Simulation summary

At the HSE06+D3 level, LiAsO2 [P4/nmm] shows an onset of strong absorption (10 per μm) of 1.978 eV, a reflectance at 589 nm of 29.51 %, a refractive index at 589 nm of 3.026, an extinction coefficient at 589 nm of 0.982, a refractive index at 193 nm of 1.565 and an extinction coefficient at 193 nm of 1.361.
According to HSE06, Li3AsO4 [P-43n] (+1.5% biaxial strain in the (001) plane) has an onset of strong absorption (10 per μm) of 6.813 eV, a reflectance at 589 nm of 5.882 %, a refractive index at 589 nm of 1.640, an extinction coefficient at 589 nm of 0.000, a refractive index at 193 nm of 1.958 and an extinction coefficient at 193 nm of 0.008.
According to r2SCAN, TiAu2K2Se4 [C222, orthorhombic] (using the K2Ag2TiSe4 cell parameters) has an onset of strong absorption (10 per μm) of 2.007 eV, a reflectance at 589 nm of 31.52 %, a refractive index at 589 nm of 3.407, an extinction coefficient at 589 nm of 0.693, a refractive index at 193 nm of 2.062 and an extinction coefficient at 193 nm of 1.281.
At the GW (G₀W₀@PBE) level, SiAsS3 [C2/m, monoclinic] shows an onset of strong absorption (10 per μm) of 2.907 eV, a reflectance at 589 nm of 27.33 %, a refractive index at 589 nm of 3.191, an extinction coefficient at 589 nm of 0.000, a refractive index at 193 nm of 1.586 and an extinction coefficient at 193 nm of 1.382.